Computed values

According to PBEsol, from the optical spectrum, hexagonal Hf$_{3}$C$_{2}$As (P6$_{3}$/mmc) (wavelength: 633, thickness: 10) has a conduction-electron plasma energy of 4.17 eV.
At the r2SCAN, from the optical spectrum level, cubic LiYAu$_{2}$ (Fm-3m) shows a conduction-electron plasma energy of 6.47 eV.
According to PBEsol, from the optical spectrum, cubic NiTe$_{2}$ (nickel ditelluride) (Pa-3) (wavelength: 250, thickness: 10) has a conduction-electron plasma energy of 3.06 eV.
According to r2SCAN+rVV10, from the optical spectrum, hexagonal Ca$_{3}$Pt$_{2}$AuAs$_{3}$ (P-6m2) (wavelength: 633, thickness: 10) has a conduction-electron plasma energy of 4.29 eV.
At the r2SCAN, from the optical spectrum level, cubic LiAuBi (F-43m) shows a conduction-electron plasma energy of 5.77 eV.
According to r2SCAN, from the optical spectrum, trigonal Ta$_{2}$WTe$_{6}$ (P3m1) has a conduction-electron plasma energy of 2.11 eV.
According to PBE, from the optical spectrum, trigonal Pt$_{2}$GaAl$_{2}$ (P-3m1) (wavelength: 633, thickness: 10) has a conduction-electron plasma energy of 5.37 eV.
At the r2SCAN, from the optical spectrum level, hexagonal Ca$_{4}$Ga$_{3}$Si$_{5}$ (P-6m2) shows a conduction-electron plasma energy of 3.94 eV.